Calculated properties

At the DFT-r2SCAN level, Ta solute at the Σ13 (510)/[001] symmetrical tilt grain boundary of bcc Mo (one solute atom per 0.76 nm²) (remark: this method missed its lab check) shows a segregation energy from a substitutional site in bulk Mo (negative if bound) (most stable site) of -0.35 eV.
At the DD-PBE0 on HSE06 geometries level, the C_{O}-H_{i} complex in monoclinic ZrO2 (P2_1/c) (charge 0, spin 1/2, on the O site with 3 Zr at a mean 2.09 Å, about C1 symmetry, nucleus: O with 4 Zr at 2.17 to 2.31 Å, 2.91 Å from the atom with the most spin) (remark: this charge is never the stable one; the sign means little, as η is near 1) shows a quadrupole coupling eQVzz/h of ¹⁷O of -0.79 MHz.
According to PBEsol on r²SCAN geometries, the (10-10) IDB* in BeO (P6_3mc) (remark: not checked against measurements) has a fault energy of 223 mJ/m².
At the r²SCAN+rVV10 level, La-doped layered hexagonal Ga0.75Sc0.25N (4.17% of cation sites, layers held flat) (stress-free, one quasi-random Ga34Sc12La2N48 cell) (remark: not checked against measurements) shows an energy relative to the wurtzite phase of 267.5 meV per formula unit.
According to rev-vdW-DF2, the elementary step Ni(CH3CH(CH3)NC(CH3)NC(CH3)CH3)* ⟶ Ni* + CH3CH(CH3)NC(CH3)NC(CH3)CH3* on Al/Ni-terminated NiAl(110) has a Ni-N distance in the transition state (breaking bond) of 2.52 Å, a magnitude of the transition state's imaginary frequency (rigid slab) of 76 cm-1, a net Bader charge on the adsorbate in the transition state of -1.91 e and a zero-point correction to the forward barrier of -0.03 eV.
According to ωB97M-V//ωB97X-D3(BJ), the gas-phase dissociative ionization e⁻ + GaMe2(NC4H8) → GaMe(NC4H8)⁺ + CH3 + 2 e⁻ (ligand: pyrrolidino) (remark: not checked against measurements) has a thermochemical threshold energy at 0 K of 9.24 eV.
At the ωB97M-V//ωB97X-D3(BJ) level, electron-attachment-induced fragmentation of gaseous Ta(NH2) into NH2⁻ and a neutral tantalum atom (remark: not checked against measurements; an atom's spin-orbit lowering may be too small) shows a thermochemical threshold energy at 0 K of 3.18 eV.
According to r²SCAN+rVV10, the etch step (*O)3SiH + HF(g) + H2O(g) → (*O)3SiF + H2(g) + H2O(g) (HF replacing H, with H2O as the proton's relay) on α-cristobalite SiO2(101) with 4.9 single silanols per nm² (1.63 nm² cell) has a calculated gap of the thin slab with its surface states (before the step) of 6.71 eV, a calculated gap of the thin slab with its surface states (at the transition state) of 5.85 eV and a calculated gap of the thin slab with its surface states (after the step, with any gaseous product gone) of 6.68 eV.
At the HSE06 ΔSCF on r²SCAN+rVV10 geometries level, a Cl atom (bonded to 2 Zn of the surface) of the adsorbed product of the step MoO2Cl* → MoO2* + Cl* (earlier: MoO2Cl2 dissociates at its bond to Cl) on bare wurtzite ZnO(10-10) surface (coverage 0.75 per nm²) (remark: its lab check passed, but had no case like this; the product may have lower forms) shows a core-level Cl 2p3/2 binding energy (from the vacuum level of the adsorbate-free surface, calibrated to one measured line) of 203.67 eV.
According to r²SCAN ΔSCF on r²SCAN+rVV10 geometries, a surface N atom (bonded to H and 2 Si; 0.3 Å below the adsorbate-free surface's top heavy atom) beside reacted HF (split into F (on Si) and H (on N)) on bare (0001)-oriented β-Si3N4 surface (coverage 0.67 per nm²) (remark: its lab check passed, but had no case like this; the surface is metastable, as it has a lower form; other products may be lower) has a core-level N 1s binding energy (from the vacuum level of the adsorbate-free surface, calibrated to one measured line) of 403.65 eV, a core-level N 1s binding-energy shift (relative to the substrate's own line) of 1.02 eV, an initial-state part of the N 1s shift (relative to the substrate's own line) of 0.39 eV and a final-state (screening) part of the N 1s shift (relative to the substrate's own line) of 0.63 eV.
At the optB88-vdW//rev-vdW-DF2 level, the reaction Al(C2H5)F2* → Al(C2H5)F* + F* on Al-terminated RuAl(100) (remark: this method puts whole depositions too far uphill) shows a reaction energy (each species adsorbed separately) of 0.79 eV.
At the transition-state theory on rev-vdW-DF2//r²SCAN+rVV10 level, the reaction O-[C4H12NSi]* + HfCp(OMe)3 → O-Hf(C5H5)(OMe)2* + [C4H12NSi]OMe (HfCp(OMe)3 = (cyclopentadienyl)trimethoxohafnium) at a full inhibitor layer of bis(dimethylamino)dimethylsilane (bound by SiMe2(NMe2)2 + H* → SiC4H12N* + C2H7N; 1.7 per nm²) on amorphous HfO2 with 6.7 OH per nm² (1.19 nm² cell, gas at 10 Pa) (remark: not checked against measurements; no saddle was found; one patch of a glass that a learned potential made; the products lie above the transition state; with estimated vibrations) shows a log10 of the net rate per site in s⁻¹, ignoring competing reactions (150 °C) of -10.1, a log10 of the net rate per site in s⁻¹, ignoring competing reactions (250 °C) of -9.6 and a log10 of the net rate per site in s⁻¹, ignoring competing reactions (350 °C) of -9.3.
According to rev-vdW-DF2, the reaction H2* → 2 H* on Ru(0001) precovered with 1.9 dmpd per nm² (1.59 nm² cell, dmpd: 2,4-dimethylpentadienyl) (remark: this method missed its lab check on clean surfaces' barriers; an adsorbed state may be short-lived) has an activation barrier from the adsorbed reactant of 0.00 eV.
At the harmonic transition-state theory on RPBE//rev-vdW-DF2 level, *Ti(NH)F2 + *H → *Ti(NH)F + *HF on the mixed N/Ti-terminated TiN(100) surface (remark: freeing the products takes more than this barrier; a reactant or product has no intact minimum) shows a log10 of the forward rate constant in s⁻¹ (200 °C, per site at unit coverages) of -8.8, a log10 of the forward rate constant in s⁻¹ (300 °C, per site at unit coverages) of -5.0 and a log10 of the forward rate constant in s⁻¹ (400 °C, per site at unit coverages) of -2.4.
According to harmonic transition-state theory on rev-vdW-DF2, the reaction CH3C(O)CCCH2* → CH3CCCCH2* + O* on Ru/Si-terminated CsCl-type RuSi(110) (remark: this method missed its lab check on barriers) has a log10 of the forward rate constant in s⁻¹ (200 °C) of 1.4, a log10 of the forward rate constant in s⁻¹ (300 °C) of 3.5, a log10 of the forward rate constant in s⁻¹ (400 °C) of 4.9 and a log10 of the backward rate constant in s⁻¹ (300 °C, per site at unit coverages) of 7.3.
According to HISS, an O vacancy with an extra NH near the interface between amorphous InGaZnO4 and its amorphous SiO2 overlayer (structural model 2) (1.3 Å into the amorphous InGaZnO4 from interface 2) (remark: one site in one model; a metastable level in HSE06; the same calculation in HSE06 missed its lab check) has a transition level above valence band of amorphous InGaZnO4 (+1/0) of 1.50 eV.